Computed values

Q: What does rev-vdW-DF2 give for Cl(ads) on Rh(211) predosed with P to 3.7 atoms per nm² (cell cross-section 1.07 nm^2) (remark: this method missed its lab check on clean surfaces)?
A: The adsorption energy, with more negative values meaning stronger binding is -3.60 eV and the change in adsorption energy relative to the clean surface (positive = weaker binding) is 0.28 eV.

Q: What does transition-state theory with Eckart tunneling on ωB97M-V//ωB97X-D3(BJ) give for the gas-phase ligand-exchange reaction Rh(acac)(1,5-cod) + SiCl₄ → Rh(1,5-cod)Cl + SiCl₃OC(CH₃)(CHC(CH₃)(O)) (acac: acetylacetonate, cod: 1,5-cyclooctadiene) (remark: not checked against measurements)?
A: The decadic logarithm of the reaction rate constant in cm³ per molecule per second at 100 °C in the high-pressure limit is -21.1, the decadic logarithm of the reaction rate constant in cm³ per molecule per second at 200 °C in the high-pressure limit is -20.0, the decadic logarithm of the reaction rate constant in cm³ per molecule per second at 300 °C in the high-pressure limit is -19.3 and the decadic logarithm of the reaction rate constant in cm³ per molecule per second at 400 °C in the high-pressure limit is -18.7.

Q: What does DFT-LDA give for perovskite-type SrZrO₃ incorporating 1 In on the Zr sublattice and 1 H in the interstices per 8 formula units (most stable configuration found, fully relaxed, P1 symmetry, pseudocubic a ≤ b ≤ c) (remark: the same calculation in r2SCAN+rVV10 missed its lab check)?
A: The frequency of the a-polarised soft phonon is 216 cm⁻¹, the soft-mode frequency along the b axis is 218 cm⁻¹, the soft-mode frequency along the c axis is 119 cm⁻¹, the fraction of the a-axis ionic permittivity due to the soft mode is 0.21, the fractional soft-mode contribution to ε_ion along b is 0.16 and the soft-mode dielectric strength normalised to the sum over all polar phonons (E ∥ c) is 0.14.

Q: What does RPBE + Boltzmann transport give for YCoSi₂ [Cmcm, No. 63] (remark: the same calculation in r2SCAN missed its lab check)?
A: The electron-phonon resistivity at 295 K along [100] is 22.6 μΩ-cm, the phonon-limited electrical resistivity along b at 295 K is 77.4 μΩ-cm, the phonon-limited electrical resistivity along c at 295 K is 17.0 μΩ-cm and the direction-averaged phonon-limited resistivity at 295 K is 25.9 μΩ-cm.

Task: estimate the transition-state theory with Eckart tunneling on ωB97M-V//ωB97X-D3(BJ) result for the gas-phase oxidative addition Rh(MeCp) + CH4 → RhH(MeCp)(CH3) (remark: this method missed its lab check on rates; needs a change of spin, so may be far slower; may be far slower at low pressure).
Answer: log10 P_rxn (per collision, singlet channel, T = 100 °C, high-pressure limit) -5.9, log10 P_rxn (per collision, singlet channel, T = 200 °C, high-pressure limit) -5.6, log10 P_rxn (per collision, singlet channel, T = 300 °C, high-pressure limit) -5.3 and log10 P_rxn (per collision, singlet channel, T = 400 °C, high-pressure limit) -5.1

Task: estimate the DFT (r2SCAN) result for a Ga atom (bonded to 5 O; to 4 O without the defect; 3.37 Å from the defect) at interstitial H (charge -1; as H on metal; nearest metals Zn at 1.7 Å, Ga at 1.9 Å, Ga at 2.8 Å, In at 2.8 Å and Zn at 2.9 Å) in a-InGaZnO (In:Ga:Zn = 1:3:6) (remark: not checked against measurements; a learned potential made the glass; usually not the lowest form at this charge; without the cell's charged background, about 0.2 eV higher per unit of positive charge; with the core hole its sign may differ).
Answer: initial-state contribution to the Ga 1s binding energy shift from the average over Ga atoms in the defect-free film -0.16 eV and ΔEB(Ga 1s, initial state) with respect to the same site in the defect-free cell 0.02 eV

Q: What does DD-RSH-CAM give for a Se_F center in CaF₂ [Fm3̄m, No. 225] (remark: a further charge may be stable; the carriers may be the host's own; a charge may not be stable; this method missed its lab check)?
A: The highest stable charge state is 5 e.

Task: estimate the r²SCAN on r²SCAN+rVV10 geometries result for a surface Ni atom (bonded to H and 5 Si, and to Si of the adsorbate; 0.2 Å above the adsorbate-free surface's top heavy atom) beside intact adsorbed SiH3(NEt2) on bare Pnma-NiSi(010) (shortest cell edge along b) (coverage 0.89 × 10¹⁴ cm⁻²) (remark: the thin slab distorts; the surface is metastable, as it has a lower form).
Answer: net Bader charge of the nickel atom in the ground state -0.18 e and Ni Bader charge (core-hole state, incl. hole charge) 0.14 e

Task: estimate the r²SCAN+rVV10 result for monolayer SnSe2 on a polar monolayer of CuBiP2Se6 (√3×√3 on 1×1 cells, rotated by 30°, the polar layer strained to fit) (remark: not checked against measurements).
Answer: biaxial strain Δa/a0 of the CuBiP₂Se₆ sheet 0.78 %, magnitude of ΔV across a lone CuBiP₂Se₆ layer on this lattice 0.280 V and biaxial strain Δa/a0 of the SnSe₂ sheet 0.00 %

Q: What does LDA on r²SCAN+rVV10 geometries give for a shorted capacitor of polar (Pca21) Hf0.5Zr0.5O2 (001) on Ti-ended TiN(111) and under Ir(111) (8 cation planes thick, ordered alloy, rock-salt TiN and fcc Ir strained to fit the film, abrupt single-domain model, polarization counted from cubic fluorite, polarized away from the top interface) (remark: the same calculation in HSE06 missed its lab check; the top electrode is strained by up to 6.9%; the film became distorted at an interface)?
A: The electron barrier height for polarization directed away from the interface is 1.75 eV, the electron injection barrier at the electrode to which the polarization points is 0.35 eV, the hole Schottky barrier height with polarization pointing away from the interface is 2.19 eV and the hole Schottky barrier height with polarization pointing toward the interface is 3.58 eV.

Q: What does DFT (r2SCAN) give for the recoil ejection of Br from the surface of reconstructed amorphous InGaZnO₄ with OH, then OH replaced by Br at 1.7 per nm² (primary knock-on atom Br, 0.85 Å deeper than the outermost atom, 1 Br–Ga bond to the slab, directed along the normal toward vacuum, 1.16 nm² cell, 0 K) (remark: not checked against measurements; a learned potential made the glass)?
A: The vertical dissociation energy for removing a neutral bromine atom at fixed geometry is 4.00 eV.

Task: estimate the hybrid DFT (HSE06) result for Nb on Zr's site next to a vacancy of O in monoclinic ZrO2 [P21/c] (charge -2, spin 1/2, on the O site with 4 Zr at a mean 2.21 Å, about C1 symmetry, nucleus: O with 2 Zr at 1.99 to 2.08 Å and 1 Nb at 2.32 Å, 2.32 Å from the atom with the most spin).
Answer: ¹⁷O A_iso -9.63 MHz, axial component of the ¹⁷O hyperfine tensor, (A∥ − A_iso)/2 -1.14 MHz, eQV_zz/h at the ¹⁷O nucleus -0.70 MHz, asymmetry parameter of the electric-field-gradient (EFG) tensor 0.69, site spin magnetisation (Voronoi-cell integration) 0.015 electrons and atomic s spin population ρs (PAW sphere) 0.001 electrons

Task: estimate the hybrid DFT (HSE06) result for Sn on Y's site in cubic Y2O3 [Ia-3] (charge -2, spin 1/2, on the Y site with 6 O at a mean 2.28 Å, about C3 symmetry, nucleus: O with 4 Y at 2.25 to 2.32 Å, 5.57 Å from the atom with the most spin, mean of 3 alike) (remark: this charge is never the stable one).
Answer: ¹⁷O A-tensor eigenvalue of smallest magnitude -1.82 MHz, principal component of A(¹⁷O) with the second-largest magnitude -1.83 MHz, ¹⁷O principal hyperfine coupling constant (largest in magnitude) -3.07 MHz and A_iso^core(¹⁷O) 0.24 MHz

Task: estimate the harmonic transition-state theory on optB88-vdW//rev-vdW-DF2 result for the dissociation of adsorbed CH₃CH(CH₃)OH into adsorbed CH₃C(CH₃)OH and H on C₆H₆-precovered Mo(110) (1.7 C₆H₆ per nm²) (cell cross-section 1.75 nm^2) (remark: the same calculation in rev-vdW-DF2 missed its lab check on clean surfaces' barriers; may be too fast, as any rise to the separated fragments isn't counted).
Answer: log10 kf(200 °C) in s⁻¹ 3.9, log10 kf(300 °C) in s⁻¹ 5.5 and log10 kf(400 °C) in s⁻¹ 6.6

Task: estimate the DFT (r2SCAN) result for an O atom (bonded to 2 In and 2 Ga; to 2 In and 1 Ga without the defect; 3.02 Å from the defect) at an O vacancy (charge +2; the missing O was bonded to 1 In and 2 Ga; nearest metals Ga at 2.1 Å, Ga at 2.2 Å, In at 2.9 Å, In at 3.3 Å and Ga at 3.4 Å) in amorphous In-Ga-O with In:Ga = 1:2 (remark: not checked against measurements; a learned potential made the glass; without the cell's charged background, about 0.2 eV higher per unit of positive charge; with the core hole its sign may differ).
Answer: initial-state contribution to the O 1s binding energy shift from the average over O atoms in the defect-free film 0.67 eV and ΔEB(O 1s, initial state) with respect to the same site in the defect-free cell 0.66 eV

Task: estimate the PBEsol on HSE06 geometries result for Bi on Si's site next to interstitial N in diamond cubic Si [Fd-3m] (charge +1, spin 1/2, about Cs symmetry, nucleus: Bi with 4 Si at 2.64 to 2.77 Å, part of the defect, 3.38 Å from the atom with the most spin) (remark: sensitive to the k-mesh; the isotropic part lacks core polarization).
Answer: Fermi contact hyperfine coupling of ²⁰⁹Bi 2719 MHz and b for ²⁰⁹Bi (A∥ = a + 2b) 31.8 MHz

Q: What does r²SCAN+rVV10 give for the removal of one surface atom as H2O(g) on initially bare tetragonal SrTiO3(001), TiO2-ended, after adsorbing 14.9 HF per nm² (1.21 nm² cell) (remark: not checked against measurements; a rebuilt layer, which a real surface needn't reach; an upper bound)?
A: The removal energy of the most easily removed site found, with surface species providing any ligands is 1.03 eV.

Task: estimate the PBE0-D3(BJ)/SMD//B3LYP-D4 with 12 explicit outer waters result for the aqueous equilibrium [Ag(C2H2N3)(H2O)] + C2H2N3⁻ ⇌ [Ag(C2H2N3)2]⁻ + H2O (ligand, in any protonation state: 1,2,4-triazole) (remark: the same calculation in ωB97M-V/SMD missed its lab check; the method's mean absolute error on like measurements is 3.3 log units).
Answer: decadic logarithm of the complexation constant at 25 °C 6.1

Task: estimate the ωB97M-V/SMD//B3LYP-D4 result for the H₂O₂-induced oxidation in water of the Cd–Se linkage in a Cd(OH)(H₂O)₂–SeH cluster representing CdSe (stepwise oxidative pathway, 1 M etchant, 3 added explicit waters) (remark: this method missed its lab check; includes the metal's uptake of water; the metal may hold too few waters).
Answer: Gibbs free energy of association of the separated reactants into the reactant complex at 25 °C -6.4 kJ/mol, relative Gibbs free energy of TS1 (Cd-O bond forming and 2 H transfers, 25 °C, separated reactants set to zero) 14.4 kJ/mol, ΔG of the intermediate vs. separated reactants (bond intact, new ligand other than H2O on the metal, 25 °C) -2.6 kJ/mol and ΔGPC relative to isolated reactants (T = 25 °C) -142.9 kJ/mol

Task: estimate the DFT (r2SCAN) result for an In atom (with a share of the trapped electrons; neighbours O at 2.14, 2.21 and 2.25 Å; nearest metal Zn at 2.72 Å; 1.44 Å from the defect) at an O vacancy with one H 2.1 Å away (charge -1; as H on metal; the missing O was bonded to 2 In and 2 Zn; the metals nearest to the vacant site are In at 1.4 Å, Zn at 2.2 Å, Zn at 2.6 Å, Zn at 2.7 Å and In at 2.7 Å) in a-InGaZnO (In:Ga:Zn = 5:1:6) (remark: such values missed their lab check, which had only other elements; a learned potential made the glass; the structure isn't a minimum in HSE06; it may ionize in a larger cell; metals trap two of the electrons, and in HSE06 such forms are almost never as stable as charge +1; the sign means little, as η is near 1).
Answer: ¹¹⁵In nuclear quadrupole coupling constant (C_Q) 190 MHz and EFG tensor asymmetry 0.84

Q: What does HSE06 on r²SCAN geometries give for an In atom (bonded to 5 O; 4.00 Å from the defect) at an O vacancy (charge +2; the missing O was bonded to 3 In; nearest metals In at 1.9 Å, In at 2.0 Å, In at 2.2 Å, In at 3.7 Å and In at 3.9 Å) in amorphous In-Zn-O with In:Zn = 5:1 (remark: such values missed their lab check, which had only other elements; a learned potential made the glass)?
A: The ¹¹⁵In nuclear quadrupole coupling constant (C_Q) is 237 MHz.

Q: What does BEEF-vdW on rev-vdW-DF2 geometries give for an ordered monolayer of the thiol C12H26S (R-SH → RS* + ½ H2, R = dodecyl) on clean niobium (110) surface (Γ = 3.72 molecules nm⁻², 2/cell) (remark: not checked against measurements)?
A: The per-molecule reaction energy ΔEr (from the uncoated surface and gaseous reactant, ΔEr < 0 favorable) is -3.28 eV and the work function Φ of the uncoated substrate is 4.68 eV.

Task: estimate the DFT (r2SCAN) result for a Zn atom (bonded to 4 O at 1.94 to 2.08 Å) in amorphous In-Zn-O with In:Zn = 1:2 (no defects, quench #7) (remark: such values missed their lab check; a learned potential made the glass).
Answer: electric quadrupole interaction constant C_Q(⁶⁷Zn) 17.9 MHz and EFG tensor asymmetry 0.45

Task: estimate the r²SCAN+rVV10 result for Mo(CO)₆ on Ge(100)-(2×1) where every dimer carries one OH on one atom and one H on the other, the OH always on the same side of the row (adsorbed as the whole molecule, 0.78 per square nanometre).
Answer: net Bader charge of the adsorbate -0.05 e and vacuum level shift ΔE_vac due to adsorption -0.01 eV